First-principles data

Task: estimate the GGA-PBEsol result for Ge2BiSbTe5 [Cm, #8] ((001) biaxial strain, ε = -0.8%).
Answer: longest distance from Te to its first shell of neighbours 3.253 Å and strain normal to the (001) plane 0.411 %

Task: estimate the PBEsol+U result for a freestanding sheet of NiBr2 (nickel(II) bromide).
Answer: electron affinity 4.5 eV